[r²SCAN] Si0.67Ca0.33O1.67 glass (remark: a learned potential made the glass): static dielectric constant = 6.726
[r²SCAN] Zn0.73Ga0.13Mg0.08W0.06O1.185 glass (remark: a learned potential made the glass): static dielectric constant = 12.786
[r²SCAN] amorphous Si57Mg43 oxynitride with 56% N (remark: a learned potential made the glass): static dielectric constant = 8.637
[r²SCAN] amorphous Ta57Hf29Al14 oxide (remark: a learned potential made the glass): static dielectric constant = 16.144